{"formula": "Si(001)–Si₄O₅N₂ interface", "case": "O atom (bonded to 2 Si at 1.64 Å with an angle of 176°; 1.0 Å from the defect's centre; 1.0 Å into the Si from the interface) at a Si vacancy (charge -2; 0.6 Å into the Si from the interface) in a stack", "xc": "r2SCAN ΔSCF on HSE06 geometries", "remark": "atoms' shifts narrowly missed their lab check; one small model of the interface; atoms move off their sites; includes this model's interface dipole", "ΔBE(O 1s) vs. the interior mean of defect-free amorphous Si₄O₅N₂ [eV]": -1.97}
{"formula": "one N atom replacing one O atom in amorphous In-Ga-Zn oxide (In:Ga:Zn atomic ratio 3:1:1)", "case": "charge 0, with N bonded to Ga at 2.00 Å, In at 2.25 Å, In at 2.27 Å, In at 2.41 Å", "xc": "r2SCAN", "remark": "a learned potential made the glass", "net atomic charge of that N from Bader analysis [e]": -1.26}
{"formula": "OSG (SiCOH) with a Si-CH₂-Si to Si-O-Si ratio of 1:3 (Si₃₂C₁₆O₄₈H₃₂ cell)", "case": "reaction Si-C + HCl → Si-Cl + H-C of one molecule with one Si-C bond, representative scissile bond of 1.86 Å, attacked Si center bearing 2 O and 2 C, departing C bearing 2 H and 2 Si, angled 107°, 110° and 115° from that bond", "xc": "PBE0-D3(BJ) on r2SCAN+rVV10 geometries", "remark": "the same calculation in r2SCAN+rVV10 missed its lab check on reaction energies; the glass is a bond-switching model", "energy of the product minus that of the free molecule plus the empty glass [eV]": 0.34}
{"formula": "the gas-phase reaction InCl2(OtBu) → InCl2(OH) + Me2C=CH2", "xc": "r2SCAN-D4//PBE0-D3(BJ)", "remark": "not checked against measurements", "ΔrH(298 K) [kJ/mol]": 67.3}
{"formula": "gas-phase dissociative ionization e⁻ + SiMe2(NC4H8) → SiMe2⁺ + NC4H8 + 2 e⁻", "case": "ligand: pyrrolidino", "xc": "PBE0-D3(BJ)//ωB97X-D3(BJ)", "remark": "not checked against measurements", "thermochemical threshold at 0 K [eV]": 10.50}
{"formula": "bare α-MoO3(010)", "case": "recoil ejection of O from the surface, topmost O, bonded to 1 surface Mo atom, initial velocity along the outward normal, 1.29 nm² supercell, T = 0 K", "xc": "r2SCAN molecular dynamics", "remark": "not checked against measurements; may be a few % off, from the pseudopotentials; from the kinematics of one elastic head-on hit from behind, so not a sputtering threshold", "minimum He ion energy needed to transfer the threshold recoil energy [eV]": 11.3, "minimum Ne ion energy needed to transfer the threshold recoil energy [eV]": 7.34, "minimum Ar ion energy needed to transfer the threshold recoil energy [eV]": 8.87, "minimum Kr ion energy needed to transfer the threshold recoil energy [eV]": 13.5, "minimum Xe ion energy needed to transfer the threshold recoil energy [eV]": 18.7, "min. e-beam energy for threshold recoil [keV]": 50.3}
{"formula": "gas-phase reaction Hf(OiPr)4 + NH3 → Hf(NH2)(OiPr)3 + iPrOH", "xc": "transition-state theory on r2SCAN-D4//PBE0-D3(BJ)", "remark": "not checked against measurements; the saddle lies below the separated products; the barrier from the reactants' complex may be much higher", "log10(k_obs/s⁻¹) under pseudo-first-order conditions, 100 Pa co-reactant, 200 °C": -3.1, "log10(k_obs/s⁻¹) under pseudo-first-order conditions, 100 Pa co-reactant, 300 °C": -2.4, "log10(k_obs/s⁻¹) under pseudo-first-order conditions, 100 Pa co-reactant, 400 °C": -1.9}
{"formula": "a free-standing (101) film of 12 cation layers cut from polar orthorhombic (Pca21) Hf0.5Zr0.5O2", "case": "polar axis c, Hf and Zr in alternate planes, with 3 H2O taken up on each face and 1 × (H⁺ taken off on the positive face and H⁺ added on the negative face) per 37 Å² cell", "xc": "r2SCAN+rVV10", "remark": "not checked against measurements", "mean Bader charge of H2O bound to no cations (at the polarization's negative face) [e]": -0.02, "mean bond distance to the cation for 1-coordinate H₂O on the negatively polarised face [Å]": 2.31, "average net Bader charge of 1-fold cation-coordinated H₂O at the negative polar surface [e]": 0.04}
{"formula": "Ni(CH₂CHCH₂)₂* on Al/Ni-terminated NiAl(110)", "xc": "rev-vdW-DF2", "remark": "this method missed its lab check on binding energies", "free energy of adsorption with harmonic vibrational contributions at 200 °C and 10 Pa [eV]": 0.37, "free energy of adsorption with harmonic vibrational contributions at 300 °C and 10 Pa [eV]": 0.65, "free energy of adsorption with harmonic vibrational contributions at 400 °C and 10 Pa [eV]": 0.92}
{"formula": "amorphous In-Ga-Zn oxide (In:Ga:Zn = 1:3:2)", "case": "O atom (bonded to 1 Ga and 2 Zn at 1.82 to 2.07 Å), defect-free, quenched sample 4", "xc": "r2SCAN", "remark": "such values missed their lab check; a learned potential made the glass", "¹⁷O NMR quadrupolar coupling parameter C_Q [MHz]": -2.80, "asymmetry parameter η of the electric field gradient tensor": 0.83}
{"formula": "aqueous conversion of [TiF3(H2O)3] (octahedral, doublet) to [TiF3(H2O)2] (trigonal bipyramidal, doublet)", "case": "equation balanced using liquid H2O", "xc": "r2SCAN-D4/SMD//B3LYP-D4 with no outer waters", "remark": "not checked against measurements", "change in standard Gibbs free energy at 25 °C [kJ/mol]": 16.9}
{"formula": "SiCl₃F(ads) → SiCl₂F(ads) + Cl(ads) on Si-terminated Mo₃Si(110)", "xc": "r2SCAN+rVV10//rev-vdW-DF2", "remark": "the same calculation in rev-vdW-DF2 missed its lab check; DFT didn't follow the whole path", "activation energy (E_a) relative to the adsorbed reactant state [eV]": 0.27, "transition-state energy relative to the gas-phase reactant [eV]": -0.18}